PBEsol predicts that ZnCo₈Nb₃ (P3m1) has a ΔEf of -0.18 eV/atom.

MACE-MPA-0 (machine-learned potential) gives Sr₂BaS₃ (C2/m) a K0 of 45 GPa.

PBEsol predicts that Hg₂Pb₃S₄Te (R3m) has a mean atomic volume of 24.7 Å^3/atom.

SevenNet-l3i5 (machine-learned potential) predicts that Cu₂LiF₄ (Fd3̄m) (remark: without LO-TO splitting) has a highest optical phonon frequency at Γ of 392 cm^-1.